Simulation summary

At the r2SCAN ΔSCF level, a Ga atom (neighbours O at 1.84, 1.85, 1.85 and 1.86 Å; nearest metal Ga at 2.98 Å) in amorphous In-Ga-Zn oxide (In:Ga:Zn = 3:2:1) (defect-free, quenched sample 4) (remark: not checked against measurements; a learned potential made the glass) shows a core-level Ga 2p binding-energy shift (relative to its element's mean in the defect-free film) of -0.21 eV.
According to LAK ΔSCF on r2SCAN geometries, a Ga atom (neighbours O at 1.90, 1.93, 2.04, 2.05, 2.10 and 2.12 Å; nearest metal Ga at 2.87 Å; 2.66 Å from the defect) at interstitial H (charge +1; as a hydroxyl; nearest metals Ga at 2.3 Å, Ga at 2.6 Å, Ga at 2.7 Å, Ga at 2.7 Å and Ga at 2.9 Å) in a-Ga2O3 (remark: not checked against measurements; a learned potential made the glass; without the cell's charged background, about 0.2 eV higher per unit of positive charge) has a core-level Ga 2p binding-energy shift (relative to its element's mean in the defect-free film) of 0.41 eV.
At the r2SCAN ΔSCF level, the metal atom (of those within 4 Å) whose 1s level changes most at interstitial H (charge +1) in low-density amorphous structure of InGaZnO4 at 5.24 grams per cubic centimetre (remark: not checked against measurements; a learned potential made the glass; without the cell's charged background, about 0.2 eV higher per unit of positive charge; some sites aren't minima in HSE06; some sites include a lasting rearrangement of the glass) shows a core-level Ga 2p binding-energy shift (relative to its element's mean in the defect-free film, mean over 13 sites where that is Ga) of 0.27 eV, a core-level Ga 2p binding-energy shift (relative to its element's mean in the defect-free film, lowest of 13 sites where that is Ga) of -0.03 eV and a core-level Ga 2p binding-energy shift (relative to its element's mean in the defect-free film, highest of 13 sites where that is Ga) of 0.63 eV.
According to r2SCAN ΔSCF, a metal with a share of the trapped electrons at interstitial H (charge -1; with two electrons trapped on metals) in indium gallium oxide (amorphous, 1 In per 5 Ga) (remark: not checked against measurements; a learned potential made the glass; without the cell's charged background, about 0.2 eV higher per unit of positive charge; some sites may ionize in a larger cell; some sites aren't minima in HSE06; most sites include a lasting rearrangement of the glass; most sites are probably less stable than at charge +1) has a core-level Ga 2p binding-energy shift (relative to its element's mean in the defect-free film, mean over 35 sites where that is Ga) of -0.51 eV, a core-level Ga 2p binding-energy shift (relative to its element's mean in the defect-free film, lowest of 35 sites where that is Ga) of -1.44 eV, a core-level Ga 2p binding-energy shift (relative to its element's mean in the defect-free film, highest of 35 sites where that is Ga) of -0.08 eV, a core-level Ga 2p binding-energy shift (relative to its element's mean in the defect-free film, mean over the 32 sites where it's bonded to 3 O) of -0.52 eV and a core-level Ga 2p binding-energy shift (relative to its element's mean in the defect-free film, mean over the 3 sites where it's bonded to 4 O) of -0.38 eV.
According to PBEsol ΔSCF on r2SCAN geometries, a Ga–N defect pair (Ga(In)–N(O)) in bixbyite In2O3 (Ia-3) (charge +1, on the In site with 6 O at 2.13 to 2.23 Å, atom: Ga with 1 N at 1.92 Å and 5 O at 1.96 to 2.36 Å, part of the defect) (remark: such values missed their lab check, which had only other elements) has a core-level Ga 2p binding-energy shift (relative to Ga on In's site at charge 0) of 0.31 eV.
At the r2SCAN ΔSCF level, the nearest metal to an H on metal at an O vacancy holding two H (charge 0) in gallium zinc oxide (amorphous, 5 Ga per 1 Zn) (remark: not checked against measurements; a learned potential made the glass; some sites include a lasting rearrangement of the glass) shows a core-level Ga 2p binding-energy shift (relative to its element's mean in the defect-free film, mean over the 6 sites where it's bonded to 4 O and 1 H) of -0.25 eV.
According to r2SCAN ΔSCF, a Ga atom (neighbours O at 1.83, 1.85 and 1.87 Å; H at 1.63 Å; nearest metal Ga at 2.98 Å; 1.63 Å from the defect) at an O vacancy holding one H (charge +1; as H on metal; the missing O was bonded to 2 Ga and 1 Zn; nearest metals Ga at 1.8 Å, Zn at 1.9 Å, Ga at 2.8 Å, Ga at 3.2 Å and In at 3.5 Å) in amorphous In-Ga-Zn oxide (In:Ga:Zn = 10:1:1) (remark: not checked against measurements; a learned potential made the glass; without the cell's charged background, about 0.2 eV higher per unit of positive charge) has a core-level Ga 2p binding-energy shift (relative to its element's mean in the defect-free film) of -0.03 eV.
At the PBEsol ΔSCF on HSE06 geometries level, a Ga atom (bonded to 4 O at 1.81 to 1.86 Å; 3.4 Å from the defect's centre; 0.2 Å into the amorphous In3GaZn2O8 from the interface) at an O vacancy with added NH (charge +6; 0.6 Å into the amorphous In3GaZn2O8 from the interface) in a stack of all-amorphous Al2O3-on-In3GaZn2O8 stack (remark: atoms' shifts narrowly missed their lab check; one small model of the interface; includes a wider rearrangement of the stack; an unsure alignment; atoms move off their sites; the passivant doesn't stay bonded at the defect) shows a core-level Ga 2p binding-energy shift (relative to the mean line inside the amorphous In3GaZn2O8 without the defect) of 0.60 eV, an initial-state part of the Ga 2p shift (relative to the mean line inside the amorphous In3GaZn2O8 without the defect) of 0.43 eV and a final-state (screening) part of the Ga 2p shift (relative to the mean line inside the amorphous In3GaZn2O8 without the defect) of 0.17 eV.
According to HSE06 ΔSCF, a Ga atom (bonded to 3 As at 2.46 to 2.51 Å and 1 Ga at 2.49 Å; bonded to the added Ga; 6.5 Å into the Al0.25Ga0.75As from the interface) at Ga on As's site (charge -1; spin moment 1 μB; 4.9 Å into the Al0.25Ga0.75As from the interface) in a stack of pseudomorphic Al0.25Ga0.75As on GaAs(001) (remark: atoms' shifts narrowly missed their lab check; one small model of the interface; the alloy is an ordered stand-in; the mean of any spin-split line; not converged with the cell's size; includes this model's interface dipole) has a core-level Ga 2p binding-energy shift (relative to the mean line inside the GaAs without the defect) of -0.78 eV.
At the LAK ΔSCF on r2SCAN geometries level, a Ga atom (neighbours O at 1.80, 1.85, 1.88 and 1.90 Å; nearest metal Ga at 3.18 Å) in non-crystalline In–Ga–Zn oxide with [In]:[Ga]:[Zn] = 2:3:1 (defect-free, quenched sample 5) (remark: not checked against measurements; a learned potential made the glass) shows a core-level Ga 2p binding-energy shift (relative to its element's mean in the defect-free film) of -0.20 eV.
According to LAK ΔSCF on r2SCAN geometries, a Ga atom (neighbours O at 1.85, 1.86, 1.90 and 1.92 Å; nearest metal Ga at 2.87 Å; 1.82 Å from the defect) at an O vacancy (charge +2; the missing O was bonded to 2 Ga and 1 Zn; nearest metals Ga at 1.8 Å, Zn at 2.3 Å, Ga at 2.4 Å, Ga at 3.1 Å and Ga at 3.1 Å) in gallium zinc oxide (amorphous, 2 Ga per 1 Zn) (remark: not checked against measurements; a learned potential made the glass; without the cell's charged background, about 0.2 eV higher per unit of positive charge) has a core-level Ga 2p binding-energy shift (relative to its element's mean in the defect-free film) of 0.92 eV.
At the PBEsol ΔSCF on HSE06 geometries level, a Ga atom (bonded to 4 O at 1.85 to 1.87 Å; 3.8 Å from the defect's centre; 1.8 Å into the amorphous InGaZn4O7 from the interface) at an O vacancy with added 2 H (charge +4; 2.0 Å into the amorphous InGaZn4O7 from the interface) in a stack of all-amorphous HfO2-on-InGaZn4O7 stack (remark: atoms' shifts narrowly missed their lab check; one small model of the interface; includes a wider rearrangement of the stack; the passivant doesn't stay bonded at the defect) shows a core-level Ga 2p binding-energy shift (relative to the mean line inside the amorphous InGaZn4O7 without the defect) of 0.49 eV, an initial-state part of the Ga 2p shift (relative to the mean line inside the amorphous InGaZn4O7 without the defect) of 0.61 eV and a final-state (screening) part of the Ga 2p shift (relative to the mean line inside the amorphous InGaZn4O7 without the defect) of -0.12 eV.
According to r2SCAN ΔSCF on HSE06 geometries, a Ga atom (bonded to 1 H at 1.78 Å and 4 N at 1.97 to 2.02 Å; bonded to the added H; 4.2 Å into the GaN from the interface at the N face (000-1) of GaN) at interstitial H (charge -1; 4.9 Å into the GaN from the interface at the N face (000-1) of GaN) in a stack of Al2SiO5/GaN(0001) interface (remark: atoms' shifts narrowly missed their lab check; one small model of the interface) has a core-level Ga 2p binding-energy shift (relative to the same atom without the defect) of -0.77 eV.
At the HSE06 ΔSCF level, a Ga atom (bonded to 2 O at 1.83 to 1.85 Å and 2 N at 1.87 to 1.99 Å; bonded to the added N; 1.0 Å into the amorphous InGa3Zn2O8 from the interface) at an O vacancy with 2 N in place of 2 O beside it (charge 0; 0.2 Å into the amorphous InGa3Zn2O8 from the interface) in a stack of all-amorphous HfO2-on-InGa3Zn2O8 stack (remark: atoms' shifts narrowly missed their lab check; one small model of the interface; includes a wider rearrangement of the stack; atoms move off their sites) shows a core-level Ga 2p binding-energy shift (relative to the same atom without the defect) of -0.45 eV.
At the HSE06 ΔSCF on r2SCAN geometries level, a Ga atom (neighbours O at 1.89, 1.89, 1.90 and 2.16 Å; H at 1.69 Å; nearest metal Ga at 3.09 Å; 1.69 Å from the defect) at interstitial H (charge -1; as H on metal; nearest metals Ga at 1.7 Å, In at 2.2 Å, In at 2.8 Å, Ga at 2.9 Å and Ga at 3.1 Å) in amorphous In-Ga oxide (In:Ga = 2:1) (remark: not checked against measurements; a learned potential made the glass; the structure isn't a minimum in HSE06; usually not the lowest form at this charge; without the cell's charged background, about 0.2 eV higher per unit of positive charge) shows a core-level Ga 2p binding-energy shift (relative to its element's mean in the defect-free film) of -0.37 eV.
At the PBEsol ΔSCF on HSE06 geometries level, a Ga atom (bonded to 4 N at 1.91 to 2.05 Å; 3.2 Å from the defect's centre; 4.3 Å into the GaN from the interface at the N face (000-1) of GaN) at a Ga vacancy (charge +3; 4.2 Å into the GaN from the interface at the N face (000-1) of GaN) in a stack of Al2O3/GaN(0001) interface (remark: atoms' shifts narrowly missed their lab check; one small model of the interface; the glass has partly ordered; atoms move off their sites; not converged with the cell's size) shows a core-level Ga 2p binding-energy shift (relative to the same atom without the defect) of 0.77 eV and an initial-state part of the Ga 2p shift (relative to the same atom without the defect) of 0.85 eV.